DFT results

Formula & Case & Method & Remark & Reaction energy at infinite separation of reactants and products [eV] \\
\hline
a Si dangling bond (backed by two Si and one Ge) near the interface of SiO2 on Si0.75Ge0.25(110) strained to Si & 0.8 Å into the Si0.75Ge0.25 from interface 2, total charge 0, reaction: Si• + HF → Si-F + H & LC-ωPBE & one path at one site in one model; not checked against measurements & 0.48 \\
silicon dangling bond with two Si neighbors and one O neighbor, near the interface between Si(001) and HfSiO4 & 0.6 Å into the Si from interface 2, the lower (001) face of Si against HfSiO4, total charge 0, reaction: Si• + HCl → Si-Cl + H & HSE06 hybrid DFT & one path at one site in one model; an end point may not be fully relaxed; not checked against measurements & 0.93 \\